compound & space group & system & expt. & functional & remark & result \\
\hline
Mo2 O12 Te1 W1 & I4mm & - & - & RPBE & doubtful: it includes the strain energy of another functional's geometry & enthalpy of mixing ΔH$_{mix}$ from the P4mm end members WMoO$_{6}$ and TeMoO$_{6}$ 7.669 meV/atom \\
(010)-oriented Ge2 Si2 V1 W1 surface & Cmmm & 4.0 Å thick layer & - & PBE & - & mean distance to the closest neighbouring atom 2.549 angstrom; vertical distance between the film's topmost and bottommost nuclei 2.689 angstrom; smallest interatomic separation 2.385 angstrom \\
wurtzite InAs & P63mc & (10-10) surface, 11.2 Å film & InAs (F-43m): surface energy 0.43 J/m² (single crystal, (110) face, indentation) & PET-MAD-S 1.6 (machine-learned potential) & - & surface energy σ 0.50 J m⁻² \\
ordered W$_{0.5}$Mo$_{0.5}$Se$_{2}$ & Pmma & isolated sheet, number of layers: 2 & - & optB86b-vdW & - & conduction band minimum below the vacuum level 4.07 eV \\